Relaxed structures from a DFT study of interstitial H near the interface of Hf0.5Zr0.5O2/SiO2 on Si(001)

They can include metastable forms and reference structures, such as a clean host or a free molecule. Learned potentials proposed many of the starting structures, and made any amorphous part.

A periodic cell (H9Hf34O260Si244Zr32, charge -1), relaxed in HSE06:
579
Lattice="10.8885 10.8885 0 -10.8885 10.8885 0 1.0861 -0.355 38.0228" pbc="T T T"
O -2.531 8.099 0.231
O -8.003 13.607 0.179
O 2.889 13.601 0.178
O -2.533 18.991 0.229
Si -1.395 9.26 0.27
Si -6.828 14.734 0.3
Si 4.061 14.73 0.295
Si -1.394 20.149 0.26
Si 1.625 1.72 0.434
Si 2.045 7.056 0.377
Si -6.744 9.381 0.444
Si 1.632 12.6 0.439
Si 2.039 17.936 0.371
Si -3.653 6.963 0.511
Si 4.15 9.388 0.454
Si -3.657 17.858 0.515
Si -1.675 3.567 0.635
Si -3.357 12.672 0.591
Si 7.535 12.679 0.586
Si -1.679 14.451 0.639
Si 0.283 8.148 1.555
Si -8.023 10.936 1.638
Si 2.87 10.937 1.65
Si 0.281 19.035 1.55
Si 3.059 5.46 1.727
Si -2.37 10.897 1.729
Si 8.519 10.9 1.723
Si -5.183 13.668 1.677
Si 5.708 13.669 1.677
Si 3.058 16.345 1.723
Si -2.541 5.38 1.82
Si -5.215 8.186 1.767
Si 5.675 8.19 1.777
Si -2.544 16.269 1.817
Si 0.137 2.757 1.875
Si 0.139 13.642 1.871
Si -1.059 6.792 3.008
Si -9.323 9.526 3.013
Si 1.566 9.527 3.018
Si -6.578 12.262 2.995
Si 4.313 12.265 3.001
Si -1.061 17.679 3.005
Si 1.6 4.155 3.084
Si -6.512 6.792 3.139
Si 4.377 6.794 3.145
Si -3.814 9.565 3.065
Si 7.078 9.57 3.068
Si 1.599 15.041 3.081
Si -1.07 1.286 3.21
Si -3.925 4.103 3.179
Si -1.067 12.172 3.207
Si -3.926 14.991 3.177
Si -7.936 8.186 4.403
Si -2.438 8.162 4.387
Si 2.952 8.187 4.406
Si -5.215 10.914 4.401
Si 5.675 10.915 4.406
Si -7.916 13.626 4.394
Si 2.97 13.628 4.397
Si -2.437 19.049 4.387
Si -2.5 2.706 4.461
Si 0.257 5.49 4.456
Si -10.59 10.832 4.512
Si 0.297 10.833 4.513
Si -2.497 13.591 4.453
Si 0.255 16.375 4.453
Si -5.206 5.466 4.554
Si -5.205 16.352 4.554
Si -1.109 4.095 5.791
Si -3.786 6.835 5.82
Si 1.611 6.843 5.803
Si -6.557 9.54 5.777
Si -1.107 9.495 5.815
Si 4.329 9.541 5.78
Si -3.86 12.247 5.799
Si 7.022 12.249 5.808
Si -9.235 12.257 5.803
Si 1.648 12.258 5.805
Si -6.59 14.963 5.823
Si -1.111 14.975 5.788
Si 4.295 14.968 5.824
Si -3.785 17.719 5.819
Si 1.612 17.727 5.798
Si -1.105 20.379 5.814
Si 0.267 2.733 7.147
Si -2.477 10.883 7.137
Si 8.412 10.881 7.134
Si -2.447 5.455 7.186
Si 2.959 5.469 7.153
Si -5.176 8.194 7.158
Si 0.253 8.161 7.189
Si 5.71 8.188 7.154
Si -7.883 10.908 7.178
Si 2.996 10.907 7.18
Si -5.196 13.617 7.161
Si 0.259 13.616 7.153
Si 5.677 13.618 7.168
Si -2.447 16.334 7.182
Si 2.955 16.358 7.159
Si 0.255 19.042 7.187
Si -1.118 1.365 8.484
Si -3.836 4.082 8.515
Si 1.616 4.116 8.514
Si -6.54 6.809 8.507
Si 4.349 6.803 8.507
Si -9.263 9.528 8.514
Si -3.809 9.546 8.532
Si 1.618 9.532 8.523
Si 7.077 9.539 8.522
Si -1.125 12.249 8.499
Si -6.514 12.266 8.546
Si -3.832 14.968 8.524
Si 1.608 14.999 8.517
Si -1.098 6.818 8.567
Si 4.348 12.268 8.554
Si -1.094 17.686 8.559
Si 0.228 -0.009 9.836
Si -2.482 2.708 9.87
Si 3.024 2.792 9.86
Si -5.184 5.446 9.878
Si 0.263 5.449 9.905
Si 5.707 5.447 9.887
Si -7.878 8.183 9.875
Si -2.471 8.188 9.927
Si 3.007 8.176 9.87
Si 8.419 8.167 9.902
Si -5.13 10.919 9.903
Si 0.215 10.872 9.858
Si 5.745 10.913 9.883
Si -2.48 13.598 9.89
Si 2.984 13.668 9.883
Si 0.261 16.324 9.917
Si 1.631 1.384 11.081
Si 1.58 12.269 11.131
Si -1.146 4.088 11.213
Si 1.641 6.826 11.238
Si -6.473 9.535 11.218
Si 4.415 9.524 11.205
Si -1.139 14.964 11.245
Si 1.647 17.708 11.232
Si 4.388 4.109 11.309
Si -3.848 6.805 11.253
Si 7.051 6.803 11.258
Si 9.764 9.548 11.262
Si -1.132 9.564 11.317
Si 7.085 12.245 11.297
Si -3.798 12.256 11.333
Si 4.379 14.992 11.289
Si 0.254 2.67 12.435
Si -7.851 10.986 12.418
Si 3.016 10.951 12.402
Si 0.197 13.534 12.535
Si -2.501 5.442 12.611
Si 3.028 5.528 12.626
Si 0.275 8.177 12.602
Si -2.488 16.334 12.625
Si 3.032 16.402 12.619
Si 0.288 19.088 12.569
Si -5.152 8.181 12.658
Si 5.75 8.19 12.653
Si 8.39 10.847 12.704
Si -5.131 13.633 12.716
Si 5.741 13.612 12.676
Si -2.491 10.892 12.777
Si 1.598 4.057 13.732
Si 1.631 14.914 13.737
Si -9.149 9.615 13.751
Si 1.714 9.616 13.769
Si -1.021 1.322 13.896
Si -1.107 6.817 13.944
Si 4.342 12.166 13.908
Si -1.077 17.732 13.913
Si -6.547 12.213 13.956
Si -3.815 4.088 14.081
Si -6.583 6.923 14.072
Si 4.316 6.939 14.061
Si -1.105 12.269 14.11
Si -3.791 15.003 14.126
Si -3.831 9.485 14.171
Si 7.084 9.476 14.182
Si 0.178 16.14 15.033
Si 2.692 2.539 15.099
Si 0.098 5.187 15.085
Si 2.733 13.374 15.089
Si 0.63 0.205 15.154
Si -2.063 2.921 15.21
Si -7.547 8.789 15.235
Si 3.324 8.775 15.239
Si 5.158 10.391 15.242
Si 0.619 11.091 15.2
Si -4.978 5.766 15.332
Si 5.925 5.793 15.327
Si -5.731 10.409 15.254
Si 8.346 7.836 15.493
Si -2.591 7.854 15.479
Si -2.088 13.967 15.473
O 1.622 1.417 15.606
O 1.644 12.285 15.634
O -0.984 4.077 15.671
O -0.931 15.102 15.663
O -3.766 6.768 15.753
O 7.141 6.782 15.785
H 1.019 16.787 16.063
H 0.87 5.823 16.173
O 3.107 3.336 16.449
O 3.304 14.12 16.407
O 0.373 10.236 16.576
H 5.429 10.852 16.634
O 8.432 12.952 16.553
O 0.38 21.173 16.555
O 5.18 5.43 16.721
O 2.533 8.627 16.7
O -8.329 8.704 16.701
H -5.449 10.836 16.654
O 5.201 16.323 16.766
O -1.935 8.111 16.966
O -2.485 13.486 16.967
O -1.832 18.932 16.965
Si 1.38 20.346 17.548
Si 1.334 9.349 17.552
O 6.929 14.653 17.655
Si 2.612 3.475 17.985
O -0.857 5.927 18.02
Si 8.079 13.586 18.003
O -4.639 14.338 18.049
H -0.283 14.347 18.005
Si 2.992 14.276 17.985
O -0.448 16.876 17.952
O 1.107 4.075 18.072
Si 5.271 4.705 18.149
Si 5.656 15.523 18.086
Si -1.08 7.522 18.227
O 0.369 8.25 18.245
O 1.898 15.443 18.23
Si -0.908 18.401 18.207
O 0.435 19.289 18.308
Si -3.191 13.683 18.44
O -1.468 3.397 18.58
O 3.751 4.421 18.643
O 2.575 12.853 18.585
O 4.405 14.685 18.644
Si 0.297 15.554 18.566
O 2.716 2.038 18.68
Si -0.318 4.548 18.698
O 2.038 10.272 18.674
O -8.803 10.396 18.652
O -3.67 12.218 18.936
O 7.414 12.515 18.996
O -4.748 5.563 19.308
O 5.96 5.65 19.272
Si 2.038 11.661 19.517
O -2.296 14.415 19.548
O -1.871 7.754 19.646
Si -8.777 11.734 19.564
O -1.719 18.494 19.628
O 0.586 1.283 19.92
O 0.503 12.051 19.866
O -4.32 9.959 20.003
O 6.641 10.155 19.998
Si -3.462 11.329 20.248
O 0.117 15.679 20.164
O -0.112 4.828 20.263
Si 7.51 11.514 20.268
O -1.85 11.068 20.355
O 9.113 11.244 20.415
Si -4.732 16.233 20.839
Si -4.478 5.201 20.862
O -7.939 11.526 20.916
O 2.908 11.508 20.861
Si -0.604 11.843 20.999
Si -0.505 1.084 21.069
O -3.052 4.543 21.186
Si -1.716 8.012 21.248
Si -1.629 18.792 21.224
Hf 5.915 8.866 21.311
Zr -1.317 15.227 21.349
Hf -4.95 8.771 21.397
O -5.744 15.082 21.39
O -3.274 15.904 21.444
O 5.935 6.776 21.535
O 5.265 15.096 21.454
O -4.542 6.668 21.552
O -0.532 8.959 21.589
O -0.614 19.907 21.629
O 3.188 5.824 21.724
O -3.848 11.993 21.665
O 7.066 12.148 21.673
O 3.187 16.658 21.695
O -0.972 13.244 21.799
O -0.849 2.463 21.915
Zr -1.141 4.518 21.865
O -6.821 8.234 21.851
O 7.796 8.367 21.866
O 4.032 8.374 21.974
O -1.584 6.616 22.116
O -3.05 8.58 22.079
O -1.397 17.428 22.128
O 2.776 3.185 22.229
Si 3.796 4.416 22.239
O 1.483 7.716 22.238
O 2.849 14.058 22.161
Si 3.873 15.288 22.215
O 1.477 18.595 22.176
O 0.023 11.159 22.331
O 0.113 0.329 22.365
Si 2.962 7.249 22.438
Si 2.95 18.095 22.385
O -5.55 10.267 22.646
O 5.396 10.312 22.605
Hf 3.106 11.949 22.776
Hf -7.772 11.959 22.833
O 0.206 15.471 23.021
Zr 0.646 20.17 23.137
O 0.373 4.821 23.236
Zr 0.63 9.272 23.173
Zr -3.387 17.399 23.173
O -8.335 9.993 23.304
O 2.512 10.02 23.325
Zr -3.324 6.66 23.395
Hf -4.354 11.733 23.575
Hf 6.547 11.796 23.563
O -6.03 12.848 23.622
O 4.846 12.853 23.586
O 1.522 12.71 23.655
O 1.564 1.839 23.8
O 3.774 4.638 23.896
O -4.46 5.045 23.887
Hf -0.533 12.499 23.877
O 3.809 15.51 23.863
O -4.548 15.878 23.852
Hf -0.479 1.585 23.993
O -2.061 4.912 24.001
O -2.56 12.879 23.998
O 8.383 12.909 24.044
O -2.155 15.748 24.002
O 3.295 7.242 24.105
O -5.072 7.63 24.062
O 5.834 7.624 24.061
Hf 1.751 14.73 24.075
O 3.284 18.128 24.054
Zr -6.514 9.217 24.193
Zr 4.411 9.217 24.153
Hf 1.816 3.847 24.269
Zr -0.534 16.938 24.448
O -2.269 18.32 24.636
O 0.53 7.864 24.746
O 0.495 18.804 24.665
Zr -0.494 6.055 24.822
O -0.32 10.714 24.77
O 10.608 10.673 24.791
O -2.207 7.48 24.861
O 6.197 10.202 24.908
Hf 5.007 5.972 25.026
O -4.684 10.159 24.956
Zr -3.427 14.532 25.043
Hf 4.97 16.835 25.028
O -7.204 11.219 25.126
O 3.676 11.246 25.111
Zr 7.465 14.541 25.076
O 1.305 16.418 25.231
O 0.079 3.077 25.344
O 0.074 13.933 25.25
O 1.348 5.508 25.541
O 6.518 12.626 25.546
O -4.35 12.566 25.584
Zr 4.464 13.129 25.729
Zr -6.366 13.114 25.794
O 2.634 13.938 25.851
O 2.678 3.016 25.981
O -5.341 14.933 26.004
O 5.522 14.95 25.998
Hf 2.02 18.204 25.994
Hf 2.124 7.351 26.072
O -7.262 8.753 26.071
O 3.676 8.802 26.071
O 6.669 6.299 26.344
O -4.251 6.308 26.381
O -1.074 16.987 26.444
O 8.56 9.779 26.467
O 3.636 16.945 26.528
O 3.732 6.069 26.568
Hf 8.3 7.584 26.641
O -2.288 9.779 26.601
O -1.16 6.004 26.685
Hf 10.473 10.4 26.83
Hf -0.379 10.488 26.81
Zr -4.081 10.677 26.816
Zr 6.787 10.663 26.779
O 1.425 0.772 26.94
Hf -2.634 7.61 26.862
O 1.235 9.149 26.929
O 1.444 11.692 26.916
O 1.26 20.029 26.917
O -2.955 3.771 26.976
Zr -7.898 10.475 26.956
Zr 3.004 10.498 26.963
O -2.929 14.655 26.954
O 9.898 12.332 27.14
O -0.967 12.393 27.136
Hf 0.894 13.626 27.119
Hf 0.9 2.709 27.244
O -6.209 11.798 27.407
O 4.651 11.843 27.385
O -4.389 8.827 27.63
O 6.467 8.857 27.595
Zr -4.377 15.849 27.93
O -0.918 18.944 27.912
Zr 6.441 15.841 27.952
O 1.651 17.643 28.011
O 1.902 6.917 28.121
O -0.97 7.912 28.124
O 7.222 12.045 28.219
O -3.636 12.079 28.232
O -0.497 14.865 28.183
O -0.545 3.922 28.274
O 2.236 14.615 28.337
O 2.213 3.799 28.402
Hf 8.827 13.4 28.439
Hf -2.02 13.455 28.459
O -5.99 14.58 28.523
O 4.861 14.601 28.548
Zr 3.273 16.355 28.509
Hf -0.825 16.857 28.549
O -2.776 17.084 28.471
Zr 3.353 5.497 28.553
O -2.927 6.191 28.624
Hf -0.988 5.869 28.834
O -5.777 6.435 28.88
O 5.217 6.432 28.901
O -8.126 9.663 28.939
O 2.742 9.728 28.942
O -0.299 10.339 28.912
O 10.592 10.356 28.941
Zr 0.784 8.525 29.039
Zr 0.794 19.456 29.022
Zr -5.296 12.81 29.264
Zr 5.561 12.79 29.252
O 0.911 1.881 29.444
Hf 5.766 8.37 29.433
Hf -5.147 8.345 29.454
O 0.848 12.788 29.468
O -3.608 14.395 29.48
O 7.257 14.361 29.478
O -5.516 10.46 29.697
O 5.371 10.501 29.695
O -7.167 12.396 29.965
O 3.696 12.407 29.961
O 0.067 17.906 30.118
O 0.152 6.932 30.192
Hf 2.357 2.982 30.279
O -1.697 12.723 30.323
O 9.228 12.77 30.331
Hf 2.312 13.863 30.257
O 7.364 8.234 30.445
O 2.768 16.016 30.395
O 2.917 5.109 30.451
O -3.547 8.228 30.466
Hf -7.307 10.363 30.582
Hf 3.577 10.377 30.582
Zr -0.051 11.381 30.639
Zr 10.869 11.398 30.66
O -1.364 4.664 30.847
O -1.347 15.436 30.879
O -6.484 8.488 30.984
O 4.413 8.501 30.962
O 0.871 9.361 30.954
O 0.904 20.27 30.956
O -5.058 13.399 31.33
O 5.844 13.368 31.329
Zr 7.897 14.138 31.471
Zr -2.973 14.154 31.479
O 1.956 0.872 31.692
O 1.053 3.709 31.72
O 1.943 11.734 31.68
O 1.079 14.544 31.794
Si -3.189 8.441 32.022
Si 7.7 8.438 32.007
Si -0.313 4.508 32.052
O 3.542 14.326 32.08
Si -0.301 15.345 32.076
O 3.497 3.389 32.156
O -3.82 4.946 32.183
Hf 0.26 7.87 32.21
O -3.815 15.844 32.186
Hf 0.25 18.753 32.181
O 2.398 7.227 32.332
O -1.726 7.884 32.272
O 2.393 18.114 32.326
O -1.73 18.777 32.282
O -3.429 9.987 32.406
O 7.457 9.985 32.391
O -1.014 11.016 32.38
O 9.874 11.014 32.371
Zr 2.512 5.2 32.544
Zr 2.508 16.085 32.53
Si -6.063 13.499 32.606
Si 4.82 13.507 32.587
O 0.341 16.71 32.644
O 0.337 5.826 32.705
O -3.074 12.632 32.741
O 7.818 12.624 32.733
O 6.509 7.623 32.847
O -7.671 9.859 32.773
O 3.221 9.859 32.778
O -4.372 7.621 32.865
Hf -6.836 7.971 33.029
Hf 4.065 7.975 33.016
Si -2.483 11.166 33.022
Si 8.403 11.156 33.015
O -6.63 12.026 33.001
O 4.223 12.05 32.989
O 4.744 5.98 33.053
Si -8.136 11.38 33.076
Si 2.73 11.376 33.071
O 4.745 16.87 33.05
O -1.081 3.597 33.185
Si -4.498 5.971 33.196
Si 6.389 5.974 33.196
O -1.061 14.477 33.245
O -5.459 14.211 33.945
O 5.416 14.211 33.935
O 0.303 8.711 34.014
O 0.3 19.58 33.996
O 1.938 0.791 34.406
O 1.921 11.682 34.403
O 2.449 5.246 34.505
O 2.428 16.13 34.492
O -3.683 5.859 34.608
O -2.627 10.976 34.646
O 8.259 10.966 34.638
O -3.688 16.757 34.61
Si -0.876 3.443 34.834
O 3.429 7.663 34.89
Si -0.873 14.332 34.884
O 3.412 18.542 34.897
O 0.645 2.888 35.2
O 0.647 13.774 35.25
O -1.618 18.356 35.349
O 3.501 2.541 35.447
O -1.244 4.908 35.399
O -1.608 7.463 35.352
O -2.063 13.395 35.408
O 3.499 13.42 35.449
O 8.828 13.392 35.361
O -1.251 15.801 35.437
Si -0.124 19.029 35.439
Si 1.977 1.95 35.547
Si 2.472 6.501 35.522
Si -0.117 8.145 35.452
Si -5.764 13.691 35.471
Si 5.121 13.687 35.463
Si 2.452 17.377 35.52
Si -2.387 6.064 35.575
O -4.669 12.478 35.626
O 6.222 12.478 35.608
Si 1.976 12.826 35.558
Si -2.396 16.958 35.584
Si -3.061 12.141 35.672
Si 7.831 12.143 35.655
O 0.964 7.009 35.835
O 0.947 17.887 35.833
O -0.07 9.227 36.698
O -5.436 14.692 36.721
O 5.452 14.685 36.715
O -0.071 20.113 36.686
O 1.903 1.252 37.011
O 2.914 5.936 36.985
O 1.918 12.112 37.015
O 2.899 16.812 36.981
O -3.002 6.006 37.08
O -3.022 16.913 37.084
O -2.734 11.672 37.177
O 8.165 11.693 37.162
H -0.107 3.643 37.331
H -5.008 9.601 37.261
H 5.888 9.611 37.273
H -0.106 14.533 37.341
O -6.739 7.895 37.99
O 4.154 7.906 37.999
